When Ir-193 Mossbauer data on CrHgIrO6 [C2] is calculated with r2SCAN, the quadrupolar splitting for Ir is 1.38 mm/s, the principal EFG component V_zz at the Ir site is 7.78 ×10²¹ V/m² and the EFG asymmetry (Ir) is 0.98.
We ran r2SCAN on the 193Ir Mössbauer spectrum of V2IrC [R3m] and found that its quadrupolar splitting for Ir is -2.39 mm/s, its principal EFG component V_zz at the Ir site is -15.5 ×10²¹ V/m² and its EFG asymmetry (Ir) is 0.00.
When Ir-193 Mossbauer data on In6IrMg12 [R-3] is calculated with r2SCAN, the quadrupolar splitting for Ir is -1.05 mm/s, the principal EFG component V_zz at the Ir site is -6.80 ×10²¹ V/m² and the EFG asymmetry (Ir) is 0.00.
We ran r2SCAN on Au-197 Mossbauer data on AuGa2Rh4Zn [P4/mmm] and found that its quadrupolar splitting for Au is -0.15 mm/s, its principal EFG component V_zz at the Au site is -1.45 ×10²¹ V/m² and its EFG asymmetry (Au) is 0.00.
When Au-197 Mossbauer data on AuBi [P6_3/mmc] is calculated with r²SCAN+rVV10, the quadrupolar splitting for Au is -1.25 mm/s, the principal EFG component V_zz at the Au site is -11.8 ×10²¹ V/m² and the EFG asymmetry (Au) is 0.00.
When the 197Au Mössbauer spectrum of Sr2AuO2F [R-3m] is calculated with r2SCAN, the quadrupolar splitting for Au is -5.11 mm/s, the principal EFG component V_zz at the Au site is -48.2 ×10²¹ V/m² and the EFG asymmetry (Au) is 0.00.
When Ir-193 Mossbauer data on FeIrTi6 [I4/mmm] is calculated with r2SCAN, the quadrupolar splitting for Ir is -1.56 mm/s, the principal EFG component V_zz at the Ir site is -10.1 ×10²¹ V/m² and the EFG asymmetry (Ir) is 0.00.
We ran r2SCAN on Ir-193 Mossbauer data on IrLa3Pd2Sn3 [P-62m] and found that its quadrupolar splitting for Ir is 0.51 mm/s, its principal EFG component V_zz at the Ir site is 3.31 ×10²¹ V/m² and its EFG asymmetry (Ir) is 0.00.
We ran r2SCAN on Au-197 Mossbauer data on Ag3Au2Zr2 [Cmmm] and found that its quadrupolar splitting for Au is 2.16 mm/s, its principal EFG component V_zz at the Au site is 20.2 ×10²¹ V/m² and its EFG asymmetry (Au) is 0.18.
When Au-197 Mossbauer data on Ac2AuOP2 [C2/m] is calculated with r2SCAN, the quadrupolar splitting for Au is 6.06 mm/s, the principal EFG component V_zz at the Au site is 55.3 ×10²¹ V/m² and the EFG asymmetry (Au) is 0.45.
We ran r2SCAN on Ir-193 Mossbauer data on HfIr2Rh [P4/mmm] and found that its quadrupolar splitting for Ir is -0.82 mm/s, its principal EFG component V_zz at the Ir site is -5.11 ×10²¹ V/m² and its EFG asymmetry (Ir) is 0.54.
We ran r2SCAN on Au-197 Mossbauer data on Au2Pd4Sr [I4/mmm] and found that its quadrupolar splitting for Au is -0.80 mm/s, its principal EFG component V_zz at the Au site is -7.55 ×10²¹ V/m² and its EFG asymmetry (Au) is 0.00.